Calculated properties

HSE06 run on MoSe1.727Te0.273 in R3m, random alloy finished: energy gap E_g from the VBM to the CB valley at k ≈ (0.33, 0.33, 0.25) = 1.50 eV
HSE06 run on FNaO4SZn(130) surface in C2/c, monoclinic, terminated by 2 O, with OF beneath, from the bulk band edges finished: electron affinity (EA) = 2.0 eV
DD-RSH-CAM run on stannite CdCu2SiTe4, Cu vacancy defect (VCu) finished: acceptor level (0/-) above E_v = 0.04 eV, acceptor level (0/-) below E_c = 1.47 eV
r2SCAN with HSE06 band edges run on orthorhombic potassium calcium trifluoride in Pnma, orthorhombic, Ca self-interstitial (Ca(i)) (remark: further charges may be stable) finished: unpaired electron count at charge +2 = 0.00, unpaired electron count at charge +1 = 1, unpaired electron count at charge 0 = 0.00
r2SCAN with HSE06 band edges run on Dy2ZnS4 in Pnma, Zn on S's site, site 8d at 0.17 0.52 0.25, in the growth that favours it most (remark: further charges may be stable) finished: formation energy with the Fermi level at midgap = 1.77 eV
r2SCAN with HSE06 band edges run on La5Li5N12Si4 in P-4b2, tetragonal, C on the N site (CN), Wyckoff site 4g, x = 0.21, y = 0.71, z = 0, growth conditions minimizing the defect's E_form finished: formation energy with the Fermi level at midgap = 1.61 eV
r2SCAN+U+rVV10 run on NiF3 in C2/m finished: bulk interlayer spacing = 4.36 Å, shortest interlayer contact = 2.80 Å
r2SCAN run on orthorhombic yttrium indate(121) surface, O-terminated, with 2 O beneath, from the bulk band edges finished: ionization potential = 6.8 eV
r2SCAN+rVV10 with HSE06 band edges run on cubic caesium potassium antimonide, K self-interstitial (K(i)), at the defect's most favorable μ limit finished: formation energy with the Fermi level at midgap = 1.93 eV
r2SCAN+U run on CaV2O4 in P21/c, Ca and V on each other's sites, charge: 0 finished: ΔE for site exchange of a nearby atom pair = 2.61 eV
r2SCAN with HSE06 band edges run on GaNO2Zn2 in Cmc21, orthorhombic finished: p-type pinning level above the valence band edge = 2.25 eV, E_C − E_F at the n-type dopability limit = -0.77 eV
r2SCAN with HSE06 band edges run on NaO8PrSe2 in P-1, triclinic, H in an interstitial position (H(i)), host decomposition products as atomic reservoirs finished: defect formation energy of the +1 charge state for E_F at the valence band edge = -2.07 eV, defect formation energy of the 0 charge state for E_F at the valence band edge = 1.79 eV, defect formation energy of the -1 charge state for E_F at the valence band edge = 4.93 eV